Bi2Sb2STe5 (Cm); r2SCAN+D3(BJ); unit-cell edge length a: 20.80 Å; unit-cell parameter b: 4.266 Å; c-axis lattice parameter: 7.395 Å; ρ_calc: 6.789 g/cm³; avg. NN distance r_NN: 2.947 Å; angle between the a and c axes of the conventional cell: 96.99 °
Ca4Cu3Al (Pmm2), Pt substituting for Cu (site 1 of 3), 1 in 12; PET-OMAD-S (machine-learned potential); substitutional energy: -1.8 eV
IrPt2Sn4 (R-3m); PET-OMat-S (machine-learned potential); Hill shear modulus: 36.49 GPa; modulus of elasticity (Hill average): 98.86 GPa; single-crystal elastic constant C11: 151.2 GPa; single-crystal elastic constant C12: 103.1 GPa; single-crystal elastic constant C13: 78.06 GPa; single-crystal elastic constant C33: 201.2 GPa
Sn5Ge3Si4 (P1), neutral Si vacancy (next to 2 Ge, 1 Si and 1 Sn), 24-atom cell, from the pure elements; LAK (remark: doubtful); defect formation energy: 1.3 eV
Mn₂CoPtNi₈ (P2/m), aluminum at the nickel position (site 2 of 5), 6.25% Al-doped; DFT-LDA; electronic density of states near the Fermi level (within about 0.4 eV): 1.421 states/eV per atom; degree of spin polarisation around E_F: -8.60 %; total magnetic moment per cell: 22.07 Bohr magnetons; max. atomic spin moment m_s: 3.082 Bohr magnetons
scrutinyite-type SnO₂, gold at the tin position, site fraction 1/8; r2SCAN meta-GGA; total magnetic moment per cell: 1 Bohr magnetons; max. atomic spin moment m_s: 0.400 Bohr magnetons
Mo4SSe4Te3 (Cm); GW (G0W0@r2SCAN); theoretical max. energy gap near E_F: 0.904 eV; theoretical HOMO-LUMO gap: 0.904 eV
PbZrO₃ (Imma), gold at the lead position, site fraction 1/8; HSE06 hybrid DFT (remark: doubtful: it includes the strain energy of another functional's geometry); substitutional energy: 4.7 eV
TaVO5 (Pnma), Pb substituting for V, 1 in 4; GGA-PBEsol (remark: doubtful); theoretical max. energy gap near E_F: 1.617 eV
ZrSnS₄ (C2/m); r2SCAN+D3(BJ); unit-cell edge length a: 13.51 Å; unit-cell parameter b: 3.660 Å; c-axis lattice parameter: 12.76 Å
In₂CuAu₃Sn₃ (P3m1), zinc at the indium position (4-fold site), site fraction 1/8; r2SCAN+SOC (remark: doubtful: it includes the strain energy of another functional's geometry); substitutional energy: 0.1 eV
Cs₂OsO₂F₄(010) surface (C2/m), 6.3 Å thick film; HSE06 hybrid DFT; surface energy σ: 0.3 J m⁻²